DFT results

formula	system	theory	remark	net Bader charge of the sulfur atom under attack [e]	q_Bader(leaving S) [e]	QTAIM charge of the molecule's attacking H atom [e]	Bader charge on the transferred H atom [e]
vitreous GeS₂	reaction S-S + H2 → S-H + H-S of one molecule with one S-S bond, at one 2.05 Å bond picked for a low transition state and as typical, with the attacked S bonded to 1 S and 1 Ge, and the leaving S to 1 S and 1 Ge at an angle of 100° to the bond, in the product	r²SCAN+rVV10	a learned potential made the glass	-0.29	-0.30	-0.01	-0.01